AsAuBa2 (#160) by HSE => average electron effective mass 0.40 mₑ
KNa2Au3P2 (R-3m), +4.5% shear strain between [1-100] and [0001] by HSE => calculated lowest direct bandgap 1.196 eV, strain energy Es 2.133 meV per atom, stress in shear 0.640 GPa
Al3Ni2Y (#191) by BLYP => ΔEf -0.68 eV atom⁻¹
Al2MnS2Se2 (#1) by BEEF-vdW => calculated band gap 1.65 eV
Hf2O7Ra2Sr (#139) by r²SCAN (remark: doubtful: two programs disagree under PBEsol) => minimum optical phonon frequency ω_min at the Γ point (imaginary modes negative) 32.04 cm-1
CaCd4O6Sr (#5) by GGA-PBEsol => atomic volume 13.6 Å³/atom
Be3Se4Zn (#38) by PET-OMat-S (machine-learned potential) => ΔEf -0.75 eV atom⁻¹
Fe5W3 (#123), at a pressure of 4.5 GPa by r²SCAN (remark: without LO-TO splitting) => maximum zone-center phonon frequency (no LO-TO splitting) 318 cm-1
Pd3Se5Sn (#146) by r²SCAN => ΔEf -0.31 eV atom⁻¹
CaLiP (#189) by r²SCAN => harmonic average of the effective mass of holes over crystal directions 0.367 mₑ
CuS3SrY (#63) by r²SCAN => harmonic average of the effective mass of holes over crystal directions 0.704 mₑ
CMgScSnTi (#47), +1.5% [010] uniaxial strain by HSE03 => density of states N(E) averaged over approximately EF ± 0.2 eV 0.450 states/eV per atom, strain energy Es 2.057 meV per atom, uniaxial stress σ (positive in tension) 2.601 GPa
CoIn2Y (#63) by r²SCAN => a-axis lattice constant 4.260 Å, b 10.26 Å, lattice constant c 7.501 Å, ρ 7.649 g/cm3, average distance from each atom to its closest neighbor 2.716 Å
IrCu7 (Fm-3m) by HSE03+SOC => calculated band gap 0.00 eV
AsGaInP (#115) by PET-OMat-S (machine-learned potential) => minimum optical phonon frequency ω_min at the Γ point (imaginary modes negative) 51.14 cm-1
Co7Al (Fm-3m) by rMS-RPBEl => net spin moment 1.37 μ_B/atom
BiIrO6Pb2 (#148) by HSE => density of states N(E) averaged over approximately EF ± 0.2 eV 0.358 states/eV per atom
Au2InSb (#6), -0.75% [010] uniaxial strain by rev-vdW-DF2 => atomic volume 22.6 Å³/atom
InN4Sc2Y (#65) by GGA-PBEsol => VRH shear modulus G 119.0 GPa, Young's modulus E in the Hill approximation 295.7 GPa, Poisson's ratio from the Hill-averaged bulk and shear moduli 0.242, longitudinal wave speed cL in a polycrystal 7.713 km s⁻¹, aggregate shear-wave velocity VS 4.499 km s⁻¹
strontium dioxide (#71), at a pressure of 10 GPa by DD-r2SCANH => calculated lowest direct bandgap 6.227 eV
AsHfPZr (#160) by RPA@r2SCAN => ΔEf -1.31 eV atom⁻¹
ScInAl2N4 (R-3m), at 5 GPa by DD-RSH-CAM => calculated band gap 3.08 eV
Y4In3GaSe2 (Pm), +1.6% uniaxial strain along [010] by GGA-PBEsol => minimum optical phonon frequency ω_min at the Γ point (imaginary modes negative) 51.44 cm-1
CdSe3TeZn3 (#160) by LDA => average electron effective mass 0.07 mₑ